Calculated properties

We ran ωB97X-D3(BJ) on gaseous C2HCl3⁺ (doublet, cation of: trichloroethylene) and found that its shortest distance between bonded carbon and chlorine atoms is 1.637 Å, its largest carbon–chlorine bond length is 1.654 Å, its R_C–H is 1.086 Å and its C-C internuclear distance is 1.408 Å.